Q: What does PBEsol on r²SCAN geometries give for Li on W's site in amorphous Ni55W45 (mean over sites) (remark: the same calculation in r2SCAN missed its lab check; a learned potential made the glass; only 1 site gave a value; sites were chosen for an easy hop of the host's atom)?
A: The activation energy of the vacancy hop relative to W's own (barrier difference less binding) is -0.75 eV.